| Compound | Symmetry | Theory | Result |
|---|---|---|---|
| ordered Ba0.75Ca0.25Pt2 | R3m | DFT-r2SCAN | N(EF) including spin-orbit coupling 0.56 per eV per atom |
| Li4NpTa3N8 | R-3m | DFT-r2SCAN | N(EF) including spin-orbit coupling 0.18 per eV per atom |
| Zr3Co2IrGa3 | P-62m | DFT-r2SCAN | N(EF) including spin-orbit coupling 0.60 per eV per atom |
| CaPt2InSn | P21/m | DFT-r2SCAN | N(EF) including spin-orbit coupling 0.43 per eV per atom |
| Ag8BiSe6 | R-3 | DFT-r2SCAN | N(EF) including spin-orbit coupling 0.65 per eV per atom |
| K3Y2PaS6 | C2/m | r²SCAN+rVV10 | N(EF) including spin-orbit coupling 0.52 per eV per atom |
| RhPt6Sb | P4/mmm | DFT-r2SCAN | N(EF) including spin-orbit coupling 1.10 per eV per atom |
| Y2Ir3Ga | R-3m | DFT-r2SCAN | N(EF) including spin-orbit coupling 0.52 per eV per atom |
| VCr2Ir3 | Cmmm | DFT-r2SCAN | N(EF) including spin-orbit coupling 0.64 per eV per atom; cohesive energy Ec including the spin-orbit interaction 5.50 eV per atom |
| La4SbAs2S | Imma | r²SCAN+rVV10 | N(EF) including spin-orbit coupling 0.29 per eV per atom |
| K2PuTa2O7 | I4/mmm | DFT-r2SCAN | N(EF) including spin-orbit coupling 0.33 per eV per atom |
| Hf3TaRu4 | P4/mmm | DFT-r2SCAN | N(EF) including spin-orbit coupling 0.44 per eV per atom; cohesive energy Ec including the spin-orbit interaction 6.99 eV per atom |